Calculations on SnTiCa2O6 (I4/m) with LDA yield a heat of formation of -3.08 eV/atom.
Calculations on CuAsTe2 (R-3m) with SevenNet-0 (machine-learned potential) yield a heat of formation of 0.01 eV/atom.
With PBE, we obtain for AlGa2BN2As2 (P3m1) a heat of formation of -0.18 eV/atom.
Calculations on LiAsSe2 (Cc) with PBE yield a heat of formation of -0.56 eV/atom.